Calculated properties

| crystal | space group | system | method | result |
|---|---|---|---|---|
| TiV3O8 | P2/m, #10 | (001) plane strained biaxially by +0.5% | DFT (r2SCAN) | density of states within about 0.4 eV of the Fermi level 0.407 states/eV per atom; spin polarisation near the Fermi level 99.71 %; largest spin moment on one atom 1.309 μB; energy relative to the unstrained cell 0.466 meV/atom; mean in-plane stress, positive in tension 1.677 GPa |
| Lu2ScIn9 | P-3m1 | - | MS2 | density of states within about 0.4 eV of the Fermi level 0.428 states/eV per atom |
| ordered Zr0.25Ti1.75N | Cm, #8 | +2% biaxial (001) strain at constant perpendicular cell length | PW91 | density of states within about 0.4 eV of the Fermi level 0.571 states/eV per atom; energy relative to the unstrained cell 14.31 meV/atom; mean in-plane stress, positive in tension 8.482 GPa |
| PbSi5C3Ge3 | P3m1, #156 | at the lattice parameters of NbSi5C3Ge3 | rSCAN | density of states within about 0.4 eV of the Fermi level 0.265 states/eV per atom |
| TaVO5 | Cmmm, #65 | external pressure of 6 GPa | revPBE | density of states within about 0.4 eV of the Fermi level 0.129 states/eV per atom |
| PdNi9Al2 | P4/mmm, #123 | -3% biaxial (001) strain at constant perpendicular cell length | WC | density of states within about 0.4 eV of the Fermi level 1.100 states/eV per atom; spin polarisation near the Fermi level -27.10 %; largest spin moment on one atom 0.398 μB |
| ordered Ta0.5Nb0.5N | Cm, #8 | -3% biaxial (010) strain at constant perpendicular cell length | DFT-PBE | density of states within about 0.4 eV of the Fermi level 0.478 states/eV per atom |
| TiMoN2 | P-3m1 | P-3m1 order with 62% unlike pairs | DFT (r2SCAN) | density of states within about 0.4 eV of the Fermi level 0.363 states/eV per atom |